According to r2SCAN+DMFT at 600 K with a fixed double counting, MnRuSn (C2/m) has a resistivity change with the assumed scattering rate scaled by 0.1 of 4 %, a DMFT power factor in the paramagnetic state at 600 K of 0.2 μW/(cm K²) and an electronic thermal conductivity at 600 K from DMFT of 8.27 W m-1 K-1.

According to r2SCANh, Ba2WO5 (Pnma) (remark: without LO-TO splitting) has a top zone-centre optical mode of 860 cm⁻¹.